DFT results

Within PBEsol, a 4-atom molybdenum nucleus on the clean α-Al2O3(0001) surface (lowest form found, unreacted with the surface) (remark: the same calculation in r2SCAN+rVV10 missed its lab check; the flat form isn't level) is found to have an average adatom–adatom binding energy per atom of the cluster, isolated-adatom reference (positive = attractive) of 2.81 eV, a single-atom removal energy, referenced to an isolated adatom on the surface of 3.48 eV, an energy per metal atom referenced to the bulk phase of the metal of 2.72 eV, a binding energy per atom relative to free atoms (positive = bound) of 4.40 eV and a dissociation energy into adsorbed 2-atom and 2-atom clusters of 3.50 eV.

The reaction O-H* + GeH4 → O-GeH3* + H2 on amorphous Si2N2O with 1.7 NH2, 3.4 OH and 3.4 NH per nm² (1.18 nm² cell) was studied in ωB97M-V//r2SCAN+rVV10 (remark: not checked against measurements; its edge-sharing tetrahedra may be unusually reactive; one patch of a glass that a learned potential made; the slab has a lower form), where its reaction energy from the separated reactants to the adsorbed products equals -0.23 eV, its reaction energy to the fully separated products, referenced to the separated reactants equals -0.15 eV and its desorption energy E_des of the gas-phase product equals 0.07 eV.